Computed values

YInMn2O7 (No. 74)
functional: DFT-PBEsol
ΔE_f: -2.20 eV atom⁻¹

double perovskite strontium aluminum niobate
functional: DFT-HSE06
ΔE_f: -3.15 eV atom⁻¹

C16H12Te2 (No. 4)
functional: rVV10
ΔE_f: 0.00 eV atom⁻¹

Mg3Al2P4 (C2/c)
functional: AM05
remark: doubtful: it includes the strain energy of another functional's geometry
ΔE_f: -0.52 eV atom⁻¹

NbMo2S3Se3 (Cm)
functional: PET-MAD-S 1.6 (machine-learned potential)
remark: doubtful: it includes the strain energy of another functional's geometry
ΔE_f: -0.96 eV atom⁻¹

HfMnAg (I4mm)
functional: DFT (LDA)
ΔE_f: 0.16 eV atom⁻¹

TiSn2S6 (No. 162)
functional: rev-vdW-DF2
ΔE_f: -0.75 eV atom⁻¹

HfSn3S6Se2 (No. 156)
functional: PET-OMAD-S+D3(BJ) (machine-learned potential)
ΔE_f: -0.81 eV atom⁻¹

Pb3ZrSn2O9 (No. 8)
functional: LAK
remark: doubtful: it includes the strain energy of another functional's geometry
ΔE_f: -2.14 eV atom⁻¹

Ca2LiGe3Al4 (No. 115)
functional: rVV10+SOC
remark: doubtful: it includes the strain energy of another functional's geometry
ΔE_f: -0.24 eV atom⁻¹

VMnIrNi (No. 47)
functional: RPA@PBEsol
remark: doubtful: it includes the strain energy of another functional's geometry
ΔE_f: -0.31 eV atom⁻¹

Ta3W2Mo (Cmmm)
functional: DFT (LDA)
remark: doubtful: it includes the strain energy of another functional's geometry
ΔE_f: -0.13 eV atom⁻¹

NbRu5NiAl5 (No. 119)
functional: DFT-r2SCAN
ΔE_f: -0.74 eV atom⁻¹

Hg2Sn2STe3 (No. 47)
functional: DFT-r2SCAN
ΔE_f: -0.18 eV atom⁻¹

Ti2NbAl5 (No. 139)
functional: DFT-PBEsol
ΔE_f: -0.40 eV atom⁻¹

V2CoPd9 (No. 123)
functional: PET-OMat-S (machine-learned potential)
ΔE_f: -0.16 eV atom⁻¹

Hf2V2C3N (R-3m)
functional: optB88-vdW
remark: doubtful: it includes the strain energy of another functional's geometry
ΔE_f: -1.01 eV atom⁻¹

Ni4ZnGaN2 (P-6m2)
functional: DFT-HSE06
ΔE_f: 0.24 eV atom⁻¹

C2H16Ga9N (No. 4)
functional: rVV10
ΔE_f: 0.15 eV atom⁻¹

Sc4CPb2 (No. 139)
functional: OFR2
ΔE_f: -0.74 eV atom⁻¹

PdNi7Ge4 (P-3m1)
functional: optPBE-vdW
remark: doubtful: it includes the strain energy of another functional's geometry
ΔE_f: -0.23 eV atom⁻¹

Hf3FeCo2 (No. 164)
functional: MACE-MPA-0 (machine-learned potential)
ΔE_f: -0.37 eV atom⁻¹

CuAlTiSe4 (I-4)
functional: SevenNet-l3i5+D3(BJ) (machine-learned potential)
ΔE_f: -0.69 eV atom⁻¹

TiTa3 (No. 225)
functional: SevenNet-l3i5 (machine-learned potential)
ΔE_f: 0.07 eV atom⁻¹